In2Ga2N3As (No. 8) by DFT (r2SCAN) -> isotropic aggregate VS 2.798 km/s, Debye characteristic temperature from elastic data 369.6 K
Sc5Bi2Sb2Te (No. 12) by MACE-MPA-0 (machine-learned potential) -> isotropic aggregate VS 2.473 km/s, Debye characteristic temperature from elastic data 274.5 K
Ta3NbMn2Ru6 (No. 107) by MACE-MPA-0 (machine-learned potential) -> isotropic aggregate VS 2.500 km/s, Debye characteristic temperature from elastic data 336.4 K
Sr4MnRe3Si4 (No. 121) by PET-OMat-S (machine-learned potential) (remark: not the ground state) -> isotropic aggregate VS 1.597 km/s, Debye characteristic temperature from elastic data 183.9 K
HfNb3Rh12 (No. 229) by PET-OMAD-S (machine-learned potential) -> isotropic aggregate VS 3.342 km/s, Debye characteristic temperature from elastic data 455.4 K
Pt3AgAu (Cm) by EAM (force field) -> isotropic aggregate VS 1.551 km/s, Debye characteristic temperature from elastic data 209.4 K
SrPb5Te6 (P-31m) by N12 -> isotropic aggregate VS 1.576 km/s, Debye characteristic temperature from elastic data 159.9 K
YSc3Te8 (No. 5) by PET-MAD-S 1.6 (machine-learned potential) -> isotropic aggregate VS 1.895 km/s, Debye characteristic temperature from elastic data 206.7 K
MgBeCd2Te4 (No. 8) by DFT (PBEsol) -> isotropic aggregate VS 1.777 km/s, Debye characteristic temperature from elastic data 189.7 K
Zr4Ti2Ge3 (Amm2) by SevenNet-l3i5 (machine-learned potential) -> isotropic aggregate VS 2.284 km/s, Debye characteristic temperature from elastic data 285.4 K
Cd3HgBeSTe4 (Pm) by PET-OMAD-S (machine-learned potential) -> isotropic aggregate VS 1.608 km/s, Debye characteristic temperature from elastic data 173.5 K
Hf4Ni2AsP (No. 2) by MACE-MPA-0 (machine-learned potential) -> isotropic aggregate VS 2.496 km/s, Debye characteristic temperature from elastic data 324.9 K
V2CrB6 (No. 191) by DFT (PBEsol) -> isotropic aggregate VS 6.484 km/s, Debye characteristic temperature from elastic data 1082 K
BaMgS2 (Pnma) by DFT (PBEsol) -> isotropic aggregate VS 2.297 km/s, Debye characteristic temperature from elastic data 258.4 K
Zr3CoRh2Cu3Si6 (No. 22) by MACE-MPA-0 (machine-learned potential) -> isotropic aggregate VS 3.319 km/s, Debye characteristic temperature from elastic data 452.1 K
Hf5ZrFeSn2 (No. 38) by PET-OMat-S (machine-learned potential) -> isotropic aggregate VS 2.265 km/s, Debye characteristic temperature from elastic data 272.8 K
Zr2TaGe6 (No. 21) by PET-MAD-S 1.6 (machine-learned potential) -> isotropic aggregate VS 3.043 km/s, Debye characteristic temperature from elastic data 386.4 K
Hg6Cd2Se3STe4 (No. 6) by Stillinger-Weber (force field) -> isotropic aggregate VS 1.555 km/s, Debye characteristic temperature from elastic data 166.4 K
LiAgIn4Se6I2 (No. 1) by PET-MAD-S 1.6 (machine-learned potential) -> isotropic aggregate VS 1.520 km/s, Debye characteristic temperature from elastic data 161.0 K
CaCu3SiGe3O12 (R-3) by DFT (r2SCAN) -> isotropic aggregate VS 4.958 km/s, Debye characteristic temperature from elastic data 783.5 K
TaNbSnO6 (No. 5) by MACE-MPA-0 (machine-learned potential) -> isotropic aggregate VS 2.567 km/s, Debye characteristic temperature from elastic data 357.6 K
La4Se3SO4 (Cm) by SevenNet-l3i5 (machine-learned potential) -> isotropic aggregate VS 2.337 km/s, Debye characteristic temperature from elastic data 283.7 K
MnFe2CoNi6 (No. 11) by PET-OMat-S (machine-learned potential) -> isotropic aggregate VS 3.154 km/s, Debye characteristic temperature from elastic data 468.0 K
CaTl2Br4 (C2/m) by DFT (PBEsol) -> isotropic aggregate VS 1.186 km/s, Debye characteristic temperature from elastic data 122.0 K